DFT results

Formula  System  Theory  Remark  log10 of the forward rate constant (s⁻¹) at 25 °C, starting from the adsorbed reactant  log10 of the forward rate constant (s⁻¹) at 250 °C, starting from the adsorbed reactant  log10 of the forward rate constant (s⁻¹) at 600 °C, starting from the adsorbed reactant
α-quartz SiO2(10-10) with 7.6 vicinal silanols per nm²  etch step (*O)3Si(OH) + HF(g) + NH3(g) → (*O)2SiF(OH) + *OH + NH3(g) (HF breaking the Si-O back bond, with NH3 as the proton's relay), 1.31 nm² slab model  transition-state theory on HSE06-D3(BJ)//r2SCAN+rVV10 with a ωB97M-V cluster correction  r2SCAN+rVV10 missed its lab check on barriers; the products lie above the transition state  -12.7  -2.1  3.5